Simulation summary

Formula; Symmetry; Method; Remark; Enthalpy of mixing ΔH_mix from the Immm end members CsPS3 and CsPO3 [meV per atom]
Cs2P2SO5; Imm2; PBEsol+D3(BJ); doubtful: the cell and its end members may not have kept one structure; 35.85